{"compound": "SrPdSb", "space_group": "P6₃/mmc", "system": "(112̄0) surface, 6.7 Å thick film", "method": "PBEsol", "work function [eV]": 3.84}
{"compound": "La₅Ag₄Al", "space_group": "P4/mmm", "system": "(101) surface, 11.0 Å thick film", "method": "r²SCAN+SOC", "work function [eV]": 3.05}
{"compound": "Zr₂TaMoC₄", "space_group": "P1", "system": "Mo(Zr)[0] (site 1 of 2), 32-atom cell, chemical potentials of the pure elements", "method": "r²SCAN+SOC", "remark": "doubtful: it includes the strain energy of another functional's geometry", "formation energy [eV]": 2.18}
{"compound": "In₄Ga₃Sb₇", "space_group": "Cm", "system": "Zn(In) (site 1 of 4), 1 out of 12", "method": "PBEsol", "substitution energy [eV]": 0.20}